In₄Te₂SeS in P3m1, -1.5% biaxial strain in the (0001) plane
functional: PBE+D3(BJ)
strain normal to the (0001) plane: 1.004 %

Y₃Fe₃Bi₄ in Fdd2
functional: DFT-PBE
net moment: 0.00 μB per atom